Calculated properties

When Ta2W2Se6TeS (space group Cm) is calculated with r²SCAN+rVV10 (remark: doubtful: it includes the strain energy of another functional's geometry), the mixing energy relative to TaWSe$_3$Te and TaWSe$_3$S in the Pm structure is -0.071 meV atom⁻¹.